First-principles data

Calculations on trigonal Hf2 N6 Ti3 Zr1 (P3m1) with r²SCAN+D3(BJ) yield a density of states within about 0.4 eV of the Fermi level of 0.302 states/eV per atom.
With HSE12s, we obtain for the (110) surface of Sc3Au2Cu (P4/mmm) (9.4 Å film) (remark: doubtful: it includes the strain energy of another functional's geometry) a surface energy of 1.3 J/m2.